First-principles data

amorphous In₂O₃, In atom (neighbours O at 2.09, 2.13, 2.16 and 2.19 Å; H at 1.84 Å; nearest metal In at 3.19 Å; 1.84 Å from the defect) at an O vacancy with one H 2.5 Å away (charge -1; as H on metal; the missing O was bonded to 3 In; the metals nearest to the vacant site are In at 1.7 Å, In at 2.0 Å, In at 2.5 Å, In at 3.3 Å and In at 4.0 Å) by LAK on r²SCAN geometries (remark: such values missed their lab check, which had only other elements; a learned potential made the glass; it may ionize in a larger cell; metals trap two of the electrons, and in HSE06 such forms are almost never as stable as charge +1) => ¹¹⁵In NMR quadrupolar coupling parameter C_Q -139 MHz, quadrupolar asymmetry parameter ηQ 0.82